First-principles data

| Compound | Symmetry | Case | Method | Remark | Electron effective mass [m_e] |
|---|---|---|---|---|---|
| LiAg₃H₄F₈ | R3̄m, No. 166 | - | PBEsol | - | 0.60 |
| ScInGa₂O₆ | Cm, No. 8 | - | PBE | - | 0.29 |
| SnSi₃O₈ | C2/m, No. 12 | - | r2SCAN | - | 0.39 |
| Li2TaNbO6 | Fm-3m | - | PBEsol | doubtful | 0.39 |
| Y2ScAlN4 | P2/m | - | PBE | doubtful | 0.21 |
| SnGeSiN₄ | Cc, No. 9 | - | PBEsol | - | 0.22 |
| 3R-molybdenum disulphide | - | free-standing 2D crystal, 1 ML | PBEsol | - | 0.47 |
| HfZrCl₈ | P2, No. 3 | - | vdW-DF-C09 | doubtful | 5.74 |
| Mg₅CdPb₆O₁₂ | I4mm, No. 107 | - | r²SCAN+rVV10 | - | 0.43 |
| BaCaMoWO8 | I-4 | - | r2SCAN | - | 2.57 |
| Hf₃ZrO₈ | I4̄2m, No. 121 | - | PBEsol | - | 0.81 |
| Ge₂SSe | P2₁/m, No. 11 | - | PBEsol | doubtful | 0.26 |
| rhombohedral BiI3 | R-3 | - | PBE+D3(BJ) | - | 0.49 |
| 2H-molybdenum ditelluride | P6₃/mmc, No. 194 | - | LDA | - | 0.44 |
| BaSrZrTiO₆ | Pmm2, No. 25 | - | PBEsol | - | 0.61 |
| Al2TaNbO8 | Cm | - | r²SCAN+rVV10 | - | 2.67 |
| K₄HfZrF₁₂ | C2, No. 5 | - | PBEsol | doubtful | 6.23 |
| silver aluminium telluride | Fdd2, No. 43 | - | MS2 | - | 0.13 |
| MgZn3Cd2O6 | Cm | - | PBE | - | 0.13 |
| HfZrS₃Se | Cm, No. 8 | - | LDA | doubtful | 0.52 |
| CdI2-type platinum(IV) oxide | - | - | GLLB-SC | - | 1.05 |
| Bi4Te3S3 | - | sheet | PBE+D3(BJ) | - | 0.13 |
| HfZr₃O₈ | I4̄2m, No. 121 | - | PBEsol | - | 0.78 |
| ZnCdRh₄O₈ | F4̄3m, No. 216 | - | PBEsol+U | - | 0.83 |